{"formula": "AuCa4Zn", "sg": "P4/mmm, tetragonal", "case": "neutral interstitial argon atom, 24-atom host supercell, chemical potentials taken from the elemental phases", "xc": "PBEsol+D3(BJ)", "remark": "doubtful: it includes the strain energy of another functional's geometry", "formation energy E_f [eV]": 2.1}
{"formula": "Al4CoNi2", "sg": "C2/m, monoclinic", "xc": "r2SCAN", "a-axis lattice constant [Å]": 8.793, "unit-cell parameter b [Å]": 3.118, "c-axis length [Å]": 6.232, "density [g/cm^3]": 5.547, "mean nearest-neighbour distance [Å]": 2.424, "lattice parameter β (conventional cell) [°]": 95.14}
{"formula": "CuGa2Sc", "sg": "P4/mmm, tetragonal", "case": "substitutional lutetium on the scandium site, 1 in every 8 substituted", "xc": "PBEsol", "mean density of states in a window of roughly ±0.4 eV centred on EF [states/eV per atom]": 0.490}
{"formula": "Ca2IrLa", "sg": "Pnma, orthorhombic", "case": "(010) facet, 14.4 Å slab", "xc": "r2SCAN", "mean density of states in a window of roughly ±0.2 eV centred on EF [states/eV per atom]": 0.766}
{"formula": "C5Ti3V2", "sg": "C2/m, monoclinic", "case": "(010) facet, 4.2 Å slab", "xc": "PBEsol", "mean density of states in a window of roughly ±0.2 eV centred on EF [states/eV per atom]": 0.458}
{"formula": "Fe2Ir", "sg": "C2/m, monoclinic", "case": "(100) facet, 8.3 Å slab", "xc": "PBEsol", "workfunction [eV]": 4.6}
{"formula": "Co2CuNi2", "case": "thin film exposing the (10-10) face, with a thickness of about 8 Å, orientation given in the ordered crystal's own axes", "xc": "HSE12s", "remark": "doubtful", "workfunction [eV]": 3.8}
{"formula": "InAl4P5", "sg": "Cm", "xc": "mBEEF", "calculated widest DOS gap near the Fermi level EF [eV]": 2.120, "calculated HOMO-LUMO energy gap ΔEHL [eV]": 2.120}
{"formula": "uranium dibismuthide (UBi2)", "sg": "P4/nmm, tetragonal", "case": "(001) facet, 8.8 Å slab", "xc": "PBEsol", "remark": "not the ground state", "workfunction [eV]": 4.3}
{"formula": "KEuPdO3", "sg": "C2/m", "case": "(100) surface, 18.9 Å film", "xc": "HSE06", "calculated electronic band gap [eV]": 1.8}
{"formula": "titanium monosulfide (TiS)", "sg": "P63/mmc, hexagonal", "xc": "vdW-DF2", "mean density of states in a window of roughly ±0.4 eV centred on EF [states/eV per atom]": 0.869}
{"formula": "AgLa3Pd2", "sg": "R-3c, rhombohedral", "xc": "vdW-DF2", "remark": "doubtful: it includes the strain energy of another functional's geometry", "enthalpy of formation [eV atom⁻¹]": -0.7}